formula & case & method & remark & EA_v [eV] & adiabatic electron affinity including structural rearrangement of the anion [eV] & vertical detachment energy of the rearranged anion [eV] \\
\hline
gaseous V(tBu)Cl3 & name: (tert-butyl)trichlorovanadium & r²SCAN-D4//ωB97X-D3(BJ) & not checked against measurements & 2.20 & 2.83 & 3.20 \\